Simulation summary

| crystal | theory | remark | thermodynamic energy threshold E$_{thr}$ at 0 K [eV] |
|---|---|---|---|
| gas-phase EI fragmentation BH$_{2}$Br + e⁻ → [BHBr]⁺ + H + 2e⁻ | PBE0-D3(BJ)//ωB97X-D3(BJ) | not checked against measurements | 11.85 |